Simulation summary

With HSEsol+SOC, we obtain for Sc6Te5 (C2/m) an average volume per atom of 25 Å3/atom.
With r2SCAN meta-GGA, we obtain for the point defect V_Ti^0 in HfTiCN (P4/mmm) (pure-element reservoirs, 32-atom supercell) (remark: doubtful: the cell's symmetry or starting geometry may have kept it from a lower structure) an energy of formation of 5.4 eV.
With GGA-PBEsol, we obtain for a neutral Se vacancy (site 1 of 2) in HfInSe2 (R3m) (28-atom cell) a mean outward relaxation of the nearest neighbours around the defect of -0.017 Å and a maximum host-atom displacement Δr_max of 0.380 Å.
With HSE06 hybrid DFT, we obtain for a film with its surfaces parallel to the (101) planes of Ga2CuTe4 (≈10-Å-thick layer with the outermost Te substituted by S, indices in the ordered crystal's lattice basis) an E_vac − EF of 5.9 eV.
Calculations on a freestanding sheet of NbZrHfS6 (P312) (4L) with HSE06+D3(BJ) yield an E_vac − EF of 5.4 eV.
Calculations on a Sn3CdSe4(10-10) slab (R-3m) (4.8 Å thick film) with HSE06 hybrid DFT yield an ionization potential of 4.7 eV.
With GGA-PBEsol, we obtain for NbTaIn2O8 (P2) a B0 of 178 GPa.
Calculations on Ti3GeO8 (P2) with HSE06 hybrid DFT yield a computed max. energy gap near EF of 3.768 eV and a computed highest occupied to lowest unoccupied eigenvalue gap of 3.768 eV.
Calculations on AlZn (P4/mmm) with SOGGA yield a D(E) averaged from about 0.2 eV below to about 0.2 eV above EF of 0.313 states/eV per atom and an average Fermi velocity of 15.52 10⁵ m/s.
With GGA-PBEsol, we obtain for a CoRuTiGe(110) slab (F-43m) (4.2 Å thick film) a computed band gap Eg of 0.0 eV.
Calculations on the point defect Pt_Fe in Al6Fe (Cmcm) (1 out of 4) with DFT-LDA yield a D(E) averaged from about 0.4 eV below to about 0.4 eV above EF of 0.374 states/eV per atom.
With r2SCAN+SOC, we obtain for Ag15Pt19Zn2 (P1) (close dopant pair) (remark: doubtful: it includes the strain energy of another functional's geometry) a pair binding energy (negative = bound) of -0.210 eV.
Calculations on VZrHfTe2Se4 (P1) with HSE06+D3(BJ) yield a computed band gap Eg of 0.0 eV.
With PET-OMAD-S (machine-learned potential), we obtain for the point defect P_Se (next to 3 Sb) in Ge2Sb4Se3Te5 (Cm) (1 out of 9) (remark: doubtful: it includes the strain energy of another functional's geometry) an energy of substitution of 0.7 eV.
With HSE06 hybrid DFT, we obtain for the point defect Sb_Mo in MoN (P3m1) (1 out of 18) a D(E) averaged from about 0.4 eV below to about 0.4 eV above EF of 0.405 states/eV per atom.
With GGA-PBEsol, we obtain for a BiHfSr2O6(010) slab (P2_1/c) (6.0 Å thick film) (remark: doubtful: a missing or small moment may come from starting with too little spin, or none) a D(E) averaged from about 0.2 eV below to about 0.2 eV above EF of 0.395 states/eV per atom.